Simulation summary

Crystal  Symmetry  Case  Theory  Remark  Result
SiO2 on Si(001)  -  Si dangling bond (backed by three Si, a model of the Pb1 centre) with added Cl near the interface, 0.7 Å into the Si from interface 2  HSE06 hybrid DFT  one site in one model; the site was built around H, so may be tight; a lower structure may be missing; not checked against measurements  energy of the passivation reaction with respect to free Cl₂ molecules, for a Fermi level at the center of the Si bandgap (negative values exothermic) -2.31 eV; reaction energy ΔE of defect + HCl → passivated defect + 1/2 H₂ (Fermi level at Si midgap, negative when exothermic) -1.33 eV
the product complex of the gas-phase reaction HfCpCl3 + Si(OSiH3)3 → HfCpCl2 + SiCl(OSiH3)3  -  doublet; second reactant: a molecular model of an E′ centre, which is a threefold Si with an unpaired electron; surface modeled: silica  PW6B95-D3(BJ)//ωB97X-D3(BJ)  not checked against measurements; strong spin-orbit coupling is left out  relative enthalpy ΔH at 298 K (isolated reactants taken as zero) -61.5 kJ mol⁻¹
gaseous WClBr2  -  name: dibromochlorotungsten  binary-encounter-Bethe (BEB) theory on Hartree-Fock orbitals with an ωB97M-V threshold  not checked against measurements; Hartree-Fock's electronic state may differ from DFT's  electron-impact TICS at 70 eV 15.0 Å²; electron-impact TICS at 100 eV 14.3 Å²; electron-impact TICS at 200 eV 11.0 Å²; electron-impact TICS at 500 eV 6.29 Å²; electron-impact TICS at 1000 eV 3.77 Å²
Al(C₂H₅)Br on Al/Sc-terminated Al₃Sc(111)  -  -  RPBE//rev-vdW-DF2  the same calculation in rev-vdW-DF2 missed its lab check  E_f (vs. Al(s), HBr(g), CH₄(g), H₂(g)) -0.20 eV
gas-phase ion-pair formation e⁻ + ZnHPh → ZnPh⁺ + H⁻ + e⁻  -  -  B2GP-PLYP-D3(BJ)//ωB97X-D3(BJ)  not checked against measurements  thermodynamic energy threshold E_thr at 0 K 9.82 eV
aqueous [Cr(C3H4N2)(OH)(H2O)4]²⁺  -  octahedral, quartet, ligand bound by 1 ring N, protonated at ring N; ligand, in any protonation state: imidazole  ωB97M-V/SMD//B3LYP-D4 with no outer waters  -  Cr–N(ring) WBI 0.43; Cr–OH Wiberg bond index 0.69; lowest Wiberg index between chromium and an aqua ligand 0.25; Cr–H₂O Wiberg bond order (highest value) 0.33
gaseous Nb(NtBu)F3⁻  -  doublet, anion of: (tert-butylimido)trifluoroniobium  ωB97X-D3(BJ)  -  largest angle subtended at Nb by F and N 134 °
amorphous In-Zn mixed oxide with a molar In-to-Zn ratio of 1:1  -  O atom (bonded to 4 In; 3.22 Å from the defect) at interstitial H (charge -1; as H on metal; nearest metals Zn at 1.6 Å, In at 1.9 Å, Zn at 2.4 Å, Zn at 2.7 Å and In at 2.8 Å)  LAK on r2SCAN geometries  such values missed their lab check; a learned potential made the glass; usually not the lowest form at this charge  ¹⁷O quadrupolar coupling constant C_Q -3.06 MHz
Ti(C₆H₆)₂ adsorbate on Al-terminated γ-TiAl (110)  -  -  optB88-vdW//rev-vdW-DF2  the same calculation in rev-vdW-DF2 missed its lab check on binding energies  Gibbs free energy change on adsorption (harmonic) at 200 °C and 10 Pa 0.45 eV; Gibbs free energy change on adsorption (harmonic) at 300 °C and 10 Pa 0.70 eV; Gibbs free energy change on adsorption (harmonic) at 400 °C and 10 Pa 0.95 eV
aqueous oxidation of the Si-Si bond of SiF-Si at a corner of a ten-atom cage cut from silicon and capped with H, as on a (111) face (a cluster model of silicon) by HO2⁻  -  3 extra explicit H2O, [etchant] = 1 M, multistep oxidation pathway  ωB97M-V/C-PCM//B3LYP-D4  this method missed its lab check; no saddle was found, so a constrained structure stands in for it  Gibbs free energy of TS2 (Si–Si bond cleavage) relative to the separated reactants at 25 °C 4.4 kJ mol⁻¹
GaN(101̄0) with coadsorbed NH₂ and H, one on each first-layer Ga and N atom, respectively  -  surface N atom (bonded to H and Ga, and to Hf of the adsorbate; accepting an H bond from N, donating an H bond to N; level with the adsorbate-free surface's top heavy atom) beside the adsorbed product of the step N-H* + HfCl4 → N-HfCl3* + HCl, 1.01 nm⁻² coverage  HSE06 ΔSCF on r2SCAN+rVV10 geometries  its lab check passed, but had no case like this; the product may have lower forms  nitrogen 1s ionisation energy referred to the adsorbate-free surface's vacuum level after calibration against a single measured line 400.92 eV; ΔBE(N 1s) vs. the substrate peak -0.26 eV
[SnF₂(OH)₂]2- (solvent: water)  -  singlet, see-saw structure  ωB97M-V/SMD//B3LYP-D4 with no outer waters  -  E_HOMO -7.802 eV; ε_LUMO (orbital may be diffuse) 1.152 eV; continuum solvation energy -893.1 kJ mol⁻¹; electric dipole moment with respect to the center of mass 6.06 D
the second intermediate in the aqueous cleavage of the Si-N bond of Si(NH2)3-NHSiH3 (a cluster model of silicon nitride) by OH⁻ with N(CH3)4⁺  -  3 further explicit waters, etchant at 1 mol/L, its parts already together, associative path; at this point: adduct  ωB97M-V/SMD//B3LYP-D4  -  Si-N Wiberg bond order (bond to the leaving group) 0.70; IAO atomic charge at the Si centre 1.71 e; charge of the departing N atom in the intrinsic atomic orbital basis -1.18 e; Wiberg bond index of the newly formed Si–O bond 0.56
HfO₂ (polar orthorhombic Pca2₁) doped with Ba on 3.12% of the cation sublattice and charge-balanced by vacancies on 1.56% of O sites  -  on a (111) polar-phase template at +3% epitaxial strain, in its own energetically favored orientation, one Hf₃₁BaO₆₃ quasirandom configuration  r2SCAN meta-GGA  not checked against measurements  energy above the polar Pca2_1 film 0.0 meV per formula unit
clean Ru(0001)  -  reaction [C6H5N]H* + AlEt3 → [C6H5N]AlEt2* + C2H6 (AlEt3 = triethylaluminium) at a full inhibitor layer of aniline (bound by aniline → C6H6N* + ½ H2; 1.9 per nm²), surface cell area 1.57 nm²  r2SCAN+rVV10  not checked against measurements; a higher saddle may lie on the way  transition-state energy relative to the separated reactants -0.72 eV; activation energy Ea referenced to the adsorbed state 1.16 eV
InGaZnO₄ in the amorphous state  -  In atom (with a share of the trapped electrons; neighbours O at 2.08, 2.19, 2.27 and 2.47 Å; nearest metal In at 2.82 Å; 1.87 Å from the defect) at an O vacancy (charge 0; the missing O was bonded to 3 In and 1 Ga; nearest metals In at 1.9 Å, In at 2.0 Å, In at 2.5 Å, Ga at 2.5 Å and Ga at 2.9 Å)  LAK ΔSCF on r2SCAN geometries  not checked against measurements; a learned potential made the glass  core-electron binding energy shift ΔCEBE of In 3d from the In mean in the defect-free film -0.48 eV
Nb₅Ge₃  No. 193  at the r2SCAN equilibrium geometry  HSE06 + Boltzmann transport with a constant relaxation time  the same calculation in r2SCAN missed its lab check on Hall coefficients for a constant mean free path; the mean Hall coefficient's sign depends on the scattering that is assumed  ordinary RH (B ∥ a, B → 0, 295 K) -4.70 ×10⁻¹⁰ m³/C; ordinary Hall resistivity per unit field ρH/B at 295 K for weak B along c (negative for electron-like conduction) -14.1 ×10⁻¹⁰ m³/C; ordinary Hall coefficient R0 in the weak-field limit at 295 K, averaged over directions (negative for electron-like carriers) -7.83 ×10⁻¹⁰ m³/C
aluminium nitride (AlN)  -  W interstitial (Wᵢ), neutral charge state, defect density 1×10²⁰ cm⁻³  HSE06 (partly with r2SCAN force constants) + T-matrix and Boltzmann transport  the same calculation in r2SCAN missed its lab check; from a small supercell, whose images affect the defect strongly  mean phonon relaxation rate due to defect scattering at 2 THz 7.5 ns⁻¹; mean phonon relaxation rate due to defect scattering at 3 THz 59 ns⁻¹; mean phonon relaxation rate due to defect scattering at 4 THz 250 ns⁻¹; mean phonon relaxation rate due to defect scattering at 6 THz 260 ns⁻¹; mean phonon relaxation rate due to defect scattering at 8 THz 200 ns⁻¹; mean phonon relaxation rate due to defect scattering at 12 THz 260 ns⁻¹
pristine m-ZrO₂(1̄11)  -  ordered monolayer of the amine C8H19N (R-NH2 → RNH2*, R = octyl), molecules packed at 2.25 per nm², 1 to a cell  BEEF-vdW on rev-vdW-DF2 geometries  this kind of calculation missed its lab check; such changes were mostly too negative  work function shift relative to the uncoated surface, from the vacuum potential step in the absence of band bending -1.57 eV
monoclinic arsenic(III) selenide  No. 14  Cl interstitial (Clᵢ), chemical potentials referenced to the elemental phases  HSE06 hybrid DFT  a lower state may be missing; not checked against measurements  formation energy with the Fermi level at midgap 0.73 eV; preferred defect charge q with the electron chemical potential at mid-gap -1 e; charge-state +1 formation energy (EF at the VB maximum) 0.10 eV; charge-state -1 formation energy (EF at the VB maximum) 1.75 eV
the gas-phase protolysis RuCp2 + HCl → RuCpCl + CpH  -  -  PW6B95-D3(BJ)//ωB97X-D3(BJ)  the same calculation in ωB97M-V missed its lab check on activation energies; the saddle lies below the separated products  enthalpy of the singlet transition state relative to the separated reactants at 298 K 147.2 kJ mol⁻¹
amorphous In-Ga-Zn oxide (In:Ga:Zn = 10:1:1)  -  O atom (bonded to 2 In and 1 Ga; to 3 In and 1 Ga without the defect; 2.27 Å from the defect) at an O vacancy (charge 0; the missing O was bonded to 2 In and 1 Ga; nearest metals In at 1.7 Å, In at 1.8 Å, Ga at 2.2 Å, In at 3.6 Å and Zn at 3.8 Å)  r2SCAN meta-GGA  such values missed their lab check; a learned potential made the glass; it may ionize in a larger cell  ¹⁷O quadrupolar coupling constant C_Q 5.54 MHz; quadrupole asymmetry parameter η 0.49
bare Mo(110)  -  reaction [C4H7O]* + Hf(NMe2)4 → NMe2* + [C4H7O]Hf(NMe2)3* (Hf(NMe2)4 = tetrakis(dimethylamido)hafnium) at a full inhibitor layer of butanal (bound by butanal → C4H7O* + ½ H2; 5.9 per nm²), 1.54 nm² cell, gas at 10 Pa  transition-state theory on optB88-vdW//r2SCAN+rVV10  not checked against measurements; from a constrained structure, not a true saddle; the final products' energy is unknown; with estimated vibrations  base-10 logarithm of the per-site net rate in s⁻¹ at 150 °C, assuming no competing reactions -62.7; base-10 logarithm of the per-site net rate in s⁻¹ at 250 °C, assuming no competing reactions -51.9; base-10 logarithm of the per-site net rate in s⁻¹ at 350 °C, assuming no competing reactions -44.5
free-standing (112) slab of tetragonal (P42/nmc) Hf₀.₅Zr₀.₅O₂ with 4 cation layers  -  indexing cell: 3.6 × 3.6 × 5.2 Å, cation order: alternating Hf/Zr planes, adsorbates: none  LDA on r2SCAN+rVV10 geometries  not checked against measurements  total energy of the corresponding bulk phase relative to the bulk m-phase (P21/c) 84.7 meV per cation
(111) surface of iridium with 25% of its fcc hollows occupied by oxygen in a 2×2 superstructure  -  surface Ir atom (bonded to 9 Ir, and to C of the adsorbate; 1.2 Å below the adsorbate-free surface's top heavy atom) beside reacted ZnMe2 (split into CH3Zn (on Ir) and CH3 (on Ir)), 0.98 nm⁻² coverage  PBEsol ΔSCF on r2SCAN+rVV10 geometries  its lab check passed, but had no case like this; other products may be lower  Fermi-referenced Ir 4f7/2 XPS binding energy calibrated to a single measured peak 60.37 eV; ΔBE(Ir 4f7/2) vs. the substrate peak -0.44 eV
amorphous In-Ga-Zn oxide (In:Ga:Zn = 3:2:1)  -  O atom (bonded to 3 In; to 3 In and 1 Zn without the defect; 3.59 Å from the defect) at interstitial H (charge -1; as a hydroxyl; nearest metals Zn at 2.3 Å, Ga at 2.5 Å, In at 2.7 Å, In at 2.7 Å and In at 2.7 Å)  HSE06 on r2SCAN geometries  such values missed their lab check; a learned potential made the glass; it may ionize in a larger cell; metals trap two of the electrons, and in HSE06 such forms are almost never as stable as charge +1; includes a lasting rearrangement of the glass  ¹⁷O quadrupolar coupling constant C_Q 4.49 MHz
substitutional N at the O site in a-InGaZnO with In:Ga:Zn = 5:1:3  -  for EF at the conduction band minimum and ½N₂ and ½O₂ reservoirs, at the oxygen site formerly bound to zinc at 1.91 and 1.99 Å and indium at 2.25 Å  r2SCAN meta-GGA  a learned potential made the glass; not checked against measurements, and a related check on crystals missed; one site in one model  energy of formation for charge state +1 4.76 eV; energy of formation for charge state -1 4.19 eV
gas-phase reaction WCl5(py) → WCl5 + pyridine  -  py: pyridine  a collision-limit estimate on ωB97M(2)//PBE0-D3(BJ)  not checked against measurements; spin-orbit coupling is treated only roughly  upper bound on log10(k∞/s⁻¹) at 200 °C 4.3; upper bound on log10(k∞/s⁻¹) at 300 °C 6.7; upper bound on log10(k∞/s⁻¹) at 400 °C 8.5
CH₃CH₂CH₂CH(a) → CH₃CH₂CH₂C(a) + H(a) on the (110) face of CsCl-prototype RuSi terminated by both Ru and Si  -  -  harmonic transition-state theory on optB88-vdW//rev-vdW-DF2  the same calculation in rev-vdW-DF2 missed its lab check on barriers  log10 of the rate constant of the forward reaction in s⁻¹ at 200 °C 11.7; log10 of the rate constant of the forward reaction in s⁻¹ at 300 °C 12.0; log10 of the rate constant of the forward reaction in s⁻¹ at 400 °C 12.2; common logarithm of the rate constant of the back reaction in s⁻¹ per site, at 300 °C and unit coverages 9.7
(100) AgCl surface  -  reaction Ag(PMe3)2* + Cl* → Ag vacancy + AgCl(PMe3)2(g) at a top Ag atom (originally bonded to 4 Cl), 1.81 nm² supercell  ωB97M-V//r2SCAN+rVV10  not checked against measurements; a state is an ion pair, not a neutral adsorbed molecule; a state may be metastable; the whole slab distorted, so it may not be the real surface  desorption energy of the volatile etch product 2.69 eV
ReYB₄  No. 55  r2SCAN-relaxed structure, c < a < b  r2SCAN + Boltzmann transport with a constant mean free path  this method missed its lab check; the mean Hall coefficient's sign depends on the scattering that is assumed; the bands' parts of the mean Hall coefficient nearly cancel, so unequal scattering could change even its sign  ordinary RH (B ∥ a, B → 0, 295 K) -0.091 ×10⁻¹⁰ m³/C; normal Hall coefficient at 295 K (low field along b, negative for n-type conduction) -2.57 ×10⁻¹⁰ m³/C; ordinary Hall resistivity per unit field ρH/B at 295 K for weak B along c (negative for electron-like conduction) -3.54 ×10⁻¹⁰ m³/C; ordinary Hall coefficient R0 in the weak-field limit at 295 K, averaged over directions (negative for electron-like carriers) -2.07 ×10⁻¹⁰ m³/C
Zn on W's site in free-standing monolayer 2H-WS2  -  -  dielectric-dependent range-separated hybrid r2SCAN  such values missed their lab check  ε(0/+1) − Ev 0.56 eV; donor ionization energy (0/+1) 2.37 eV; defect level ε(+1/0) with respect to the vacuum level -5.87 eV; acceptor ionization energy (-1/0) 1.53 eV; Ec − ε(-1/0) 1.40 eV; defect level ε(0/-1) with respect to the vacuum level -4.90 eV